Calculated properties

* SnWS5 (space group I4mm): TPSS electronic DOS g(E_F) 0.454 states/eV per atom
* Ta2NbN3 (space group P-62m), at 8 GPa: GGA-PBE electronic DOS g(E_F) 0.118 states/eV per atom
* Hg2TeS (space group R-3m), on the lattice of In2TeS: GGA-PBE electronic DOS g(E_F) 0.632 states/eV per atom, average electron speed at the Fermi level 6.757 10⁵ m/s
* copper bismuth hydride CuBiH4 (space group Cmmm, No. 65), at 8 GPa: LDA electronic DOS g(E_F) 0.214 states/eV per atom
* PtAu3Bi2Sn2 (space group P3m1), at 1 GPa: PW91 electronic DOS g(E_F) 0.434 states/eV per atom
* Ti-Nb-Al compound TiNbAl6 (space group P4/mmm, No. 123): LDA electronic DOS g(E_F) 0.284 states/eV per atom
* GaAs (space group I4mm), at 1.5 GPa: optB88-vdW electronic DOS g(E_F) 0.455 states/eV per atom, average electron speed at the Fermi level 7.918 10⁵ m/s
* Pt (space group Fm-3m), +2.4% biaxial strain in the (111) plane: BLYP electronic DOS g(E_F) 2.090 states/eV per atom, average electron speed at the Fermi level 3.673 10⁵ m/s, strain energy per atom 9.441 meV per atom, half-trace of the in-plane stress tensor (compression negative) 3.789 GPa